pristine (0001) facet of Ru, ordered monolayer of the sulfonic acid C18H38O3S (R-SO3H → RSO3* + ½ H2, R = octadecyl), 2-molecule cell, 4.54 molecules/nm² | r²SCAN+rVV10 on rev-vdW-DF2 geometries (remark: this kind of calculation missed its lab check; such changes were mostly too negative) | work function shift relative to the uncoated surface: -2.99 eV